Calculated properties

AgPb4O4Cl (P4/n), sheet, 2 layers | DFT-LDA | calculated smallest direct gap 2.350 eV